PBEsol run on Pt2In3 [P-3m1, #164], uniaxially strained by -1.5% along [0001] finished: density of states within about 0.2 eV of the Fermi level = 0.245 states/eV per atom, energy relative to the unstrained cell = 1.856 meV/atom, uniaxial stress, positive in tension = -2.142 GPa
BEEF-vdW run on fluorite-type PtSn2 [Fm-3m], +6.75% shear strain between [110] and [001] finished: density of states within about 0.2 eV of the Fermi level = 0.403 states/eV per atom, mean Fermi velocity = 8.362 10⁵ m/s, energy relative to the unstrained cell = 8.059 meV/atom, shear stress = 1.408 GPa